Simulation summary

crystal & space group & system & functional & remark & formation energy [eV per atom] \\
\hline
Cd$_4$MgSe$_2$Te$_3$ & I$\bar{4}$m2, tetragonal & - & PET-MAD-S 1.6 (machine-learned potential) & - & -0.78 \\
Pb$_4$InPdY$_2$ & P4/mmm, tetragonal & - & PET-OMAD-S (machine-learned potential) & - & -0.42 \\
InAuPdZr & P4mm, tetragonal & - & PBEsol & doubtful: it includes the strain energy of another functional's geometry & -0.51 \\
SrNa$_4$CS & P$\bar{6}$m2, hexagonal & - & LAK & doubtful: it includes the strain energy of another functional's geometry & 0.00 \\
GeSi7 & Pm & - & MACE-MPA-0 (machine-learned potential) & - & 0.01 \\
InSb$_3$Te$_6$ & R3m, rhombohedral & - & PBE+D3(BJ) & - & -0.16 \\
SnGe3S4 & Cm & - & BLYP & doubtful: it includes the strain energy of another functional's geometry & -0.15 \\
Sn$_5$Ge$_3$ & Cm, monoclinic & ordered, space group Cm, 38% unlike pairs & r²SCAN+D3(BJ) & doubtful: it includes the strain energy of another functional's geometry & 0.09 \\